Simulation summary

Calculations on half-Heusler LaPtBi (space group F-43m) with PET-OMat-S (machine-learned potential) yield a formation energy of -1.0 eV/atom.

With PET-OMat-S (machine-learned potential), we obtain for Mn2CuCoSn2 (space group P-6m2) a volume of 15 Å³/atom.

With r²SCAN+D3(BJ), we obtain for an atomically thin sheet of cadmium bromide (bilayer, parallel stacking, Br over Cd) a lattice constant a of 3.988 Å, a mean distance to the nearest neighbour of 2.785 Å, a height between the outermost atoms of 9.474 Å and a spacing of the two layers' centres of 6.337 Å.

With PBEsol, we obtain for NbWRe (space group Cmme) (2 + 2 superlattice) a volume of 16 Å³/atom.

Calculations on ScAlN2 (space group P3m1) with PET-OMAD-S (machine-learned potential) yield a volume of 12 Å³/atom.

With B3PW91, we obtain for SnPtS4 (space group C2/m) a calculated band gap of 1.9 eV.

With SevenNet-0 (machine-learned potential), we obtain for Sn2GeSiO8 (space group Pm) a volume of 11 Å³/atom.

Calculations on cinnabar-type cadmium telluride (space group P3221) with PBE yield a calculated band gap of 0.0 eV. Experimentally, CdTe (F-43m) has a band gap of 1.45 eV (bulk).

Calculations on an atomically thin sheet of tungsten diselenide (two monolayers stacked with a 180° twist, selenium over hollow sites) with LDA yield a calculated smallest direct gap of 1.597 eV.

With revPBE, we obtain for h-scandium nitride (space group P63/mmc) a mean electron effective mass of 0.36 m_e.

With r2SCAN, we obtain for an atomically thin sheet of ZrAsBr (bilayer, 180° twist, As on top of Br) (remark: doubtful) an ionization energy of 4.9 eV.

With r²SCAN+D3(BJ), we obtain for WSeS (space group P-3m1) (2 + 2 superlattice) a volume of 19 Å³/atom.